L12 FeNi3 (space group Pm-3m) / rSCAN / magnetization M 1.3 μ_B/atom; vs expt.: saturation moment per atom = 1.22 μB (single crystal, 300 K, atomically ordered, volume magnetization)
TaFePbSnO6 (space group F-43m) / GGA-PBE (remark: not the ground state) / magnetization M 0.5 μ_B/atom
KMnFeAs2 (space group Cmme) / GGA-PBE / magnetization M 0.6 μ_B/atom
MnP (space group Pnma), (100) surface, 5.1 Å film / GGA-PBEsol / magnetization M 1.1 μ_B/atom
NbTa2VO8 (space group Cmm2) / r2SCAN+rVV10 / magnetization M 0.3 μ_B/atom
(001)-oriented rutile-type manganous fluoride surface, 8.3 Å slab / PBEsol+U (remark: not the ground state) / magnetization M 1.7 μ_B/atom
(110)-oriented PdFeMnSi surface (space group F-43m), 4.1 Å slab / GGA-PBEsol / magnetization M 1.3 μ_B/atom
MgCrPBr (space group Pmm2) / GGA-PBEsol / magnetization M 1.0 μ_B/atom